First-principles data

Within rev-vdW-DF2//r²SCAN+rVV10, the reaction BuNH2 → C4H10N* + H* (by C-H scission; BuNH2 = butylamine) on bare Ru(0001) (1.01 nm² cell) (remark: not checked against measurements) is found to have a reaction energy (from the separated reactants to the adsorbed products) of -1.77 eV.
the reaction cyclo[CCCHCHCHCH]* + O* → cyclo[CCCCHCHCH]* + OH* on Mo(321) was studied in r²SCAN+rVV10//rev-vdW-DF2 (remark: not checked against measurements), where its reaction energy (each species adsorbed separately) equals 0.67 eV.